When Cu2Ca3S2F4 in I4/mmm is calculated with optB86b-vdW, the ΔE_f is -2.71 eV per atom.
When W3NbTe6Se2 in Pmm2 is calculated with r²SCAN+rVV10, for the best-conducting or the mean polarisation, the lowest plasmon energy for the electric field along the most conductive direction or averaged over directions is 19.97 eV.
When Li4TeO5 in P-1 is calculated with HSE06, the low-frequency dielectric constant is 18.1.
We ran DD-r²SCANH with spin-orbit coupling on NaSbBr2F2 in P-1 and found that its minimum direct energy gap less the fundamental gap with the dielectric-dependent hybrid DD-r²SCANH is 0.14 eV.
When HgLi4P2 in Immm is calculated with r²SCAN, of the electrons alone, at long wavelengths, the refractive index anisotropy (Δn) is 0.622 and the optical refractive index is 2.267.
We ran r²SCAN on Zr2NbGa2 in P4/mbm and found that its ΔE_f is -0.55 eV per atom.
When ZnCl2 in I4/mcm is calculated with rev-vdW-DF2, the net magnetization is 0.00 Bohr magnetons per atom.
When ZnS (zinc sulphide) in P42/mnm (temperature: 300) is calculated with Boltzmann equation in PET-MAD, on a structure that the potential relaxed and DFT didn't, the average κ_L at 300 K (MLIP, BTE) is 14.78 W m-1 K-1, the largest eigenvalue of the κ_l tensor at 300 K (MLIP + BTE) is 17.70 W m-1 K-1, the lattice thermal conductivity along the least conductive direction at 300 K (BTE, machine-learned potential) is 13.33 W m-1 K-1, the lattice thermal conductivity anisotropy ratio κ_max/κ_min at 300 K (BTE, machine-learned potential) is 1.33, the Tr(κ_L)/3 of the isotope-pure crystal at 300 K from the phonon Boltzmann equation with an ML interatomic potential is 15.50 W m-1 K-1 and the mean relative phonon linewidth at 300 K (BTE, machine-learning potential) is 1.9 %. Experimentally, ZnS (zincblende, F-43m) has a thermal conductivity of 0.26 W/(cm K) (300 K).
We ran r²SCAN on K2ReH9 (potassium nonahydridorhenate(VII)) in P-62m and found that its ΔE_f is -0.33 eV per atom.
We ran r²SCAN+rVV10 on aphthitalite (tripotassium sodium disulfate) and found that its net magnetization is 0.00 Bohr magnetons per atom.
When Cu2NaSe2 in P42/m (wavelength: 633, thickness: 10) is calculated with r²SCAN, from the optical spectrum, the Drude plasma energy ħω_p is 2.36 eV.
We ran PBEsol, fully quasi-harmonic on Zr3O in R-3c and found that its mean linear thermal expansion coefficient at 300 K (full QHA, PBEsol) is 6.8 ×10⁻⁶ K⁻¹.
We ran PBEsol on NiPtCuGa in P4/nmm and found that its V/N is 12.6 Å^3/atom.
We ran r²SCAN+rVV10 on ThNBr in P4/nmm and found that its m_e* is 0.69 m_0.
When Be2ZnN2 in R-3m (temperature: 300) is calculated with Boltzmann equation in PET-MAD, on a structure that the potential relaxed and DFT didn't, the relative coherence contribution to the lattice thermal conductivity at 300 K (BTE, machine-learned potential) is 0.0 %, the fractional four-phonon scattering rate Γ_4/Γ_tot of heat-carrying phonons at 300 K from the Boltzmann transport equation (BTE) using an ML interatomic potential is 5 % and the MFP below which phonons contribute 50% of κ_lat at 300 K (ML potential, BTE) is 43.7 nm.
We ran r²SCAN, for the best-conducting or the mean polarisation on CaCd2Ge2 in I4/mmm and found that its lowest plasmon energy for the electric field along the most conductive direction or averaged over directions is 11.07 eV.